Calculated properties

At the r2SCAN molecular dynamics level, the recoil ejection of Hf from the surface of initially bare amorphous HfO2 surface with O replaced by 2 F (0.8 per nm²) (Hf launched straight out along the surface normal, 5×Hf-O + 1×Hf-F bonds, 1.08 Å under the highest atom, A = 1.19 nm², T = 0 K) (remark: not checked against measurements; a learned potential made the glass) shows an estimated final outward KE of escaped HfFO2 following a recoil of 19.77 eV of 0.58 eV, an estimated final outward KE of escaped HfFO2 following a recoil of 20.86 eV of 1.62 eV and an estimated final outward KE of escaped HfFO2 following a recoil of 34.77 eV of 16.24 eV.